## wurtzite ZnS containing 4.17 at.% magnesium relative to total cations, relaxed lattice parameters and positions (zero stress), one Zn46Mg2S48 SQS, no configurational averaging
PBEsol results
remark: the same calculation in HSE06 missed its lab check
computed energy band gap (counting any defect levels): 2.19 eV